Crystal; System; Functional; Remark; ⁶⁷Zn quadrupolar coupling constant C_Q [MHz]
a-InZnO (In:Zn = 1:5); "Zn atom (bonded to 4 O; 2.46 Å from the defect) at interstitial H (charge +1; as a hydroxyl; nearest metals Zn at 2.4 Å, Zn at 2.4 Å, Zn at 2.5 Å, In at 2.7 Å and Zn at 2.7 Å)"; HSE06 on r2SCAN geometries; "such values missed their lab check; a learned potential made the glass"; -14.0